First-principles data

[SevenNet-0 (machine-learned potential)] Ti2TaMn3 (P4/mmm), (110) surface, 4.2 Å film: surface formation energy = 2.44 J m⁻²
[HSE06] (110)-oriented orthorhombic Y4CN surface (Imma), t_film = 7.5 Å (remark: doubtful: it includes the strain energy of another functional's geometry): surface formation energy = 0.94 J m⁻²
[LDA] (001)-oriented monoclinic Au6Ag2In surface (C2/m), t_film = 8.2 Å (remark: doubtful: it includes the strain energy of another functional's geometry): surface formation energy = 1.75 J m⁻²
[PBEsol] (11-20)-oriented trigonal BaFeO6I surface (P312), t_film = 7.9 Å (remark: not the ground state): surface formation energy = 0.42 J m⁻²